Simulation summary

MgMnZr2O6 (R3), (10-11) surface
functional: r2SCAN+U
remark: with the H2O and NH3 split
E_ads(H2O) − E_ads(NH3) on a metal or metalloid ion: -0.71 eV

L12 DyAl3 (211)
functional: r2SCAN
surface energy γ: 1.19 J/m²

Sc6Pt5Ga (Cmmm, No. 65)
functional: r2SCAN
shear modulus: 39 GPa
Young's modulus: 106 GPa

RbAuSn3 (I4mm), (100) surface
functional: r2SCAN
work function φ: 3.57 eV

GdPt2Sn (P63/mmc), (10-12) surface
functional: r2SCAN
surface energy γ: 1.22 J/m²

K2Pt2Sn (11-1) (C2/c, No. 15)
functional: r2SCAN+rVV10
work function φ: 2.56 eV

LiPd2Cu5 (Pbam, No. 55)
functional: r2SCAN
surface energy γ of the lowest-energy face in its most stable termination: 1.26 J/m²

AgZnGaSe3 (Cm)
functional: the study of doping limits (r2SCAN+rVV10, against HSE06's band edges)
n-type Fermi-level pinning position below the conduction band edge: 0.36 eV
p-type doping limit relative to the valence band maximum: -0.09 eV

SrIr2Al5 (Immm, No. 71)
functional: r2SCAN
volume: 19.0 Å3/atom

ScInTe2 (R-3m, No. 166)
functional: r2SCANh
calculated band gap: 0.00 eV

Sr2ZnSi (P21/m, No. 11)
functional: r2SCAN
magnetic moment per atom: 0.00 μ_B/atom

Zn8In8SbP7S8 (P1, No. 1), gap: HSE06, wavelength: 589, thickness: 500
functional: r2SCAN with independent particles and HSE06's gap
polarization anisotropy of the absorption onset: 0.51 eV
absorption coefficient at 589 nm: 2.31 per μm
theoretical maximum solar cell efficiency for a film 500 nm thick: 25.4 %
independent-particle electronic dielectric constant: 7.18

TcAl15C8 (P3m1, No. 156)
functional: HSE06
calculated band gap: 0.00 eV

Ti3AlC4 (Pm-3m, No. 221), H interstitial
functional: r2SCAN
H–host binding energy for a single guest atom: -0.11 eV
V(host + one H atom) − V(host): 2.6 Å³
net cell magnetic moment change ΔM for one added H atom: 0.00 μB

Sn2OF5 (C2/m, No. 12)
functional: HSE06
calculated minimum direct band gap: 3.89 eV
calculated band gap in the presence of spin-orbit coupling: 3.27 eV

HgCd3S4 (P-43m, No. 215)
functional: HSE06
N_v*K* for holes (HSE06): 2.6
minimum effective mass of holes over all directions at the HSE06 level: 0.90 m_e
HSE06-calculated hole mass m_h along the highest-mass direction: 0.90 m_e
HSE06 minimum direct VB1–VB2 splitting near the VBM: 0.00 eV
assured N_v*K* for holes (HSE06): 2.6
assured m*_DOS,h (HSE06): 1.71 m_e